First-principles data

- P on In's site near the interface of Al2O3 on In-terminated InP(001), 0.9 Å into the InP from interface 1, the upper cation-terminated (001) face of InP against Al2O3, at a site bonded to 2 O + 2 P: r2SCAN (remark: one site in one model; shallow levels aren't counted; includes a wider rearrangement of the stack) stable charge with the Fermi level at the VBM of InP 2 e, stable charge with the Fermi level at the CBM of InP 0.00 e